Simulation summary

When TbFeSi (P4/nmm) is measured, the saturation moment per atom is 1.37 μB (PbFCl type).
Task: estimate the DFT-r2SCAN result for TbFeSi (terbium iron silicide) (P4/nmm) (remark: 4f moments left out).
Answer: maximum local moment m_max 2.37 Bohr magnetons, magnetization 0.00 T, spin polarization ratio at the Fermi energy (absolute value) 0.00 % and min(E_non-FM) − EFM -31 meV per magnetic atom